Calculations on monoclinic Ba6Bi2SbI3 in C2/m with r2SCAN+rVV10 yield a mean Bader basin volume (Ba) of 31.7 Å³, a mean Bader basin volume (Bi) of 62.3 Å³, a mean Bader basin volume (Sb) of 60.2 Å³ and a mean Bader basin volume (I) of 58.1 Å³.